- gas-phase ion-pair formation e⁻ + GeF4(NMe3) → GeF3(NMe3)⁺ + F⁻ + e⁻: B2GP-PLYP-D3(BJ)//ωB97X-D3(BJ) (remark: not checked against measurements) reaction threshold energy from thermochemistry at 0 K 8.16 eV
- gas-phase dissociative electron attachment e⁻ + dmamp → CH2NMe2⁻ + Me2CO, parent molecule: 1-dimethylamino-2-methyl-2-propoxyl radical: r2SCAN-D4//ωB97X-D3(BJ) (remark: not checked against measurements) reaction threshold energy from thermochemistry at 0 K 0.29 eV
- dissociative ionization of gaseous CHF=CH to C2H2⁺ + F + 2e⁻ by electron impact, parent molecule: 2-fluorovinyl radical: r2SCAN-D4//ωB97X-D3(BJ) (remark: not checked against measurements) reaction threshold energy from thermochemistry at 0 K 13.41 eV
- the gas-phase dissociative electron attachment e⁻ + CuClBr → CuBr⁻ + Cl: PBE0-D3(BJ)//ωB97X-D3(BJ) (remark: not checked against measurements; the double hybrid and the other functionals disagree) reaction threshold energy from thermochemistry at 0 K 1.34 eV
- SiHBr + H⁺ + 2e⁻ channel in the electron ionization of gas-phase SiH2Br: CCSD(T)//ωB97X-D3(BJ) (remark: not checked against measurements) reaction threshold energy from thermochemistry at 0 K 16.08 eV
- gas-phase dissociative ionization e⁻ + BH2(NHMe) → BH(NHMe)⁺ + H + 2 e⁻: B2GP-PLYP-D3(BJ)//ωB97X-D3(BJ) (remark: not checked against measurements) reaction threshold energy from thermochemistry at 0 K 11.03 eV
- gas-phase dissociative ionization e⁻ + SiCl2(NEt2) → SiCl2 + NEt2⁺ (rearranged) + 2 e⁻: B2GP-PLYP-D3(BJ)//ωB97X-D3(BJ) (remark: not checked against measurements) reaction threshold energy from thermochemistry at 0 K 7.40 eV
- the gas-phase dissociative ionization e⁻ + Ir(Me-amd)(cod) → Ir(cod) + Me-amd⁺ (rearranged) + 2 e⁻, Me-amd: N,N'-dimethylacetamidinato, cod: 1,5-cyclooctadiene: ωB97M-V//ωB97X-D3(BJ) (remark: not checked against measurements) reaction threshold energy from thermochemistry at 0 K 13.01 eV
- reaction GaF3(thf)(g) + e⁻ → GaF2(thf)(g) + F⁻(g), thf: tetrahydrofuran: B2GP-PLYP-D3(BJ)//ωB97X-D3(BJ) (remark: not checked against measurements) reaction threshold energy from thermochemistry at 0 K 2.28 eV
- dissociative electron capture by gaseous SiH2I to give SiHI + H⁻: ωB97M-V//ωB97X-D3(BJ) (remark: not checked against measurements) reaction threshold energy from thermochemistry at 0 K 1.63 eV
- gas-phase dissociative electron attachment e⁻ + ZnEt(SiMe3) → ZnEt⁻ + SiMe3: r2SCAN-D4//ωB97X-D3(BJ) (remark: not checked against measurements) reaction threshold energy from thermochemistry at 0 K 1.96 eV
- the gas-phase dissociative ionization e⁻ + Se(NMe2) → Se⁺ + NMe2 + 2 e⁻: PBE0-D3(BJ)//ωB97X-D3(BJ) (remark: not checked against measurements) reaction threshold energy from thermochemistry at 0 K 12.24 eV
- the gas-phase dissociative ionization e⁻ + GeMe(OH) → Ge(OH) + CH3⁺ + 2 e⁻: B2GP-PLYP-D3(BJ)//ωB97X-D3(BJ) (remark: not checked against measurements) reaction threshold energy from thermochemistry at 0 K 12.51 eV
- gas-phase dissociative ionization e⁻ + Ta(NtBu)(NEt2)3 → Ta(NEt2)3 + NtBu⁺ (rearranged) + 2 e⁻: ωB97M-V//ωB97X-D3(BJ) (remark: not checked against measurements) reaction threshold energy from thermochemistry at 0 K 12.22 eV
- electron-induced dipolar dissociation of gaseous Nb(O)H into O⁻ and NbH⁺: CCSD(T)//ωB97X-D3(BJ) (remark: not checked against measurements; some of this molecule's thresholds have a large triples correction) reaction threshold energy from thermochemistry at 0 K 13.41 eV
- gas-phase DEA reaction CF3CN + e⁻ → CF2CN⁻ + F, parent molecule: trifluoroacetonitrile: PBE0-D3(BJ)//ωB97X-D3(BJ) (remark: not checked against measurements) reaction threshold energy from thermochemistry at 0 K 3.06 eV